DFT results

[harmonic transition-state theory on RPBE//rev-vdW-DF2] reaction TiBr4* + SiH3* → TiBr3* + SiH3Br* on Si-terminated TiSi(210) (axes b < c < a) (remark: a lower minimum lies just before the saddle): log10 k_fwd (s⁻¹ per site, unit coverages) at 200 °C = 4.9, log10 k_fwd (s⁻¹ per site, unit coverages) at 300 °C = 6.3, log10 k_fwd (s⁻¹ per site, unit coverages) at 400 °C = 7.3
[LAK] gallium (space group Cmcm, orthorhombic) (remark: not checked against measurements; the lattice has imaginary phonons at 295 K in one or more functionals): product of bulk resistivity and electron mean free path for current along a, with constant mean free path = 8.76 ×10⁻¹⁶ Ω m², resistivity–mean free path product for transport along b, constant-λ approximation = 8.58 ×10⁻¹⁶ Ω m², c-axis ρ₀λ figure of merit in the constant-mean-free-path approximation = 5.65 ×10⁻¹⁶ Ω m², (ρ₀λ)_avg, average over transport directions, constant mean free path = 7.36 ×10⁻¹⁶ Ω m²